Computed values

## (11-20) ordered Cd0.5Zn0.5Te surface (P3m1), 11.3 Å film
WC results
ionization energy: 5.36 eV

## (010) GeSiAs2O surface (Cc), 6.3 Å film
PBEsol results
ionization energy: 5.11 eV

## BiSbSeTe2 (C2/m), sheet, 2 layers
LDA results
ionization energy: 5.17 eV

## (11-20) Si3CGe2 surface (P3m1), 3.6 Å film
PBEsol results
ionization energy: 4.94 eV

## Hf3ZrSe8 (C2/m), sheet, 1 layer
r2SCAN+rVV10 results
ionization energy: 5.93 eV

## GaAl2As3, (100) film, about 8 Å thick ({110} on the underlying cubic axes), with Sb for the outermost As
HSE06@PBE results
ionization energy: 4.99 eV

## wurtzite InAs (P63mc), (10-10) surface, 7.4 Å film
r2SCAN results
ionization energy: 5.14 eV
experimental value: InAs (F-43m): ionisation energy = 5.3 eV (photoemission threshold)

## (11-20) Hg2MgS2Se surface (P3m1), 6.3 Å film
HSE06 results
ionization energy: 6.18 eV

## Na2S (Pnma), (010) surface, 6.5 Å film
PBEsol results
ionization energy: 4.14 eV

## GaAlO3 (R3c), (11-20) surface, 7.3 Å film
PBE results
ionization energy: 7.07 eV

## (11-20) ordered Hg0.5Zn0.5Te surface (R3m), 6.7 Å film
PBEsol results
ionization energy: 5.08 eV

## AlBN2, (11-20) thin film, about 7 Å thick ({110} on the underlying cubic axes), with Sb for the outermost Al
LDA results
ionization energy: 4.95 eV

## (110) ordered CsGaBr1.5Cl1.5 surface (Fmm2), 7.5 Å film
r2SCAN results
ionization energy: 5.91 eV

## HfZrO4 (I41/a), (110) surface, 7.1 Å film
RPBE results
ionization energy: 5.63 eV

## α-hafnium nitride chloride, freestanding sheet, 2 layers
LDA results
ionization energy: 6.41 eV

## (11-20) CdPb3Te4 surface (R-3m), 6.7 Å film
PBEsol results
ionization energy: 4.65 eV